{"formula": "rearranged form of amorphous SiO2 with F", "case": "one impact of a neutral 50 eV Ar atom, incident along the normal, aimed at a point 0.1 Å from the highest Si atom, on a line that passes 0.89 Å from F 0.8 Å above the top and 0.10 Å from Si 0.4 Å below the top, slab at 0 K", "xc": "r²SCAN molecular dynamics", "remark": "not checked against measurements; one trajectory, not a mean; a learned potential made the glass", "number of the slab's bonds left broken between the atoms that remain, after relaxing": 1, "number of new slab bonds among the atoms that stay, after relaxing": 2}